Task: estimate the DFT (PBEsol) result for Cs4LiFeBr8 in P4/mmm, #123 (+4.5% (001) biaxial strain).
Answer: total magnetic moment per atom 0.21 Bohr magnetons per atom

Task: estimate the DFT (PBEsol) result for InAlSb2 in Cm (+2% uniaxial strain along [010]).
Answer: density of states within about 0.4 eV of the Fermi energy 0.528 states/eV per atom, strain-induced change in total energy 1.246 meV per atom and longitudinal stress in uniaxial tension (+) or compression (−) 0.518 GPa